Computed values

[r2SCAN+rVV10] ML SiS (structure type: SnS), energy-minimized from a polar starting model (remark: not checked against measurements; another form is lower than the polar one): shortest Si–S interatomic distance for Si with 3 neighbours = 2.28 Å, d_max(Si–S) for 3-coordinated Si = 2.33 Å